- Ba2Mg(OH)6 [P21/c]: r2SCAN with spin–orbit coupling r2SCAN gap with the coupling 5.42 eV
- MgPt(BO$_{3}$)$_{2}$ [R-3]: r2SCAN with spin–orbit coupling r2SCAN gap with the coupling 2.78 eV
- C12H10N2S6 [P-1]: r2SCAN with spin–orbit coupling r2SCAN gap with the coupling 0.67 eV
- Na3Ca2SbO6 [Fddd]: r2SCAN with spin–orbit coupling r2SCAN gap with the coupling 3.53 eV